Computed values

[LAK] monoclinic Ag₂CdSiS₃Te (No. 8): conduction-band effective mass = 0.20 m0
[LDA] rhombohedral Ag₃InSnBi (No. 146) (remark: doubtful): density of electronic states g(E) within roughly 0.2 eV on either side of the Fermi level = 0.311 states/eV per atom